C6H10S2 in P2_1/c (+0.75% biaxial strain in the (001) plane) was studied in rVV10, where its volume per atom equals 11 Å³/atom.
Within PBEsol, FeO in P63/mmc (spins 120° spiral) (remark: doubtful) is found to have an energy difference E − E(ferromagnetic start) of 95.48 meV per Fe atom.
Within PBEsol, Lu2ScAuO6 in P-1 (on the lattice of Lu2ScCuO6) is found to have a calculated Eg of 2.0 eV.
Sr3Ca3Zn2 in P2/m was studied in PET-OMat-S (machine-learned potential), where its Debye temperature from elastic constants equals 198.5 K.